| compound | system | theory | remark | result |
|---|---|---|---|---|
| a-HfO₂ (6.7 OH/nm²) | reaction O-H* + HfCp2Me2 → O-Hf(C5H5)Me2* + CpH (HfCp2Me2 = bis(cyclopentadienyl)dimethylhafnium) at a full inhibitor layer of butanethiol (bound by BuSH + OH* → C4H9S* + H2O; 3.3 per nm²), 1.19 nm² supercell, gas pressure 10 Pa | transition-state theory on r2SCAN+rVV10 | not checked against measurements; a surface atom is drawn up, over an unknown barrier; an unconfirmed saddle; one patch of a glass that a learned potential made; with estimated vibrations | base-10 logarithm of the Arrhenius A factor for reaction from the adsorbed precursor state in s⁻¹ at 250 °C 11.3; base-10 logarithm of the unimolecular rate constant from the adsorbed state in s⁻¹ at 250 °C -16.1 |
| prereaction complex for gas-phase formation of CuH(CH₃O)Cl from CuCl and CH₃OH by oxidative addition (OA) | 2S+1 = 1 | PBE0-D3(BJ)//ωB97X-D3(BJ) | not checked against measurements | H − H(separated reactants) at 298 K -114.6 kJ mol⁻¹ |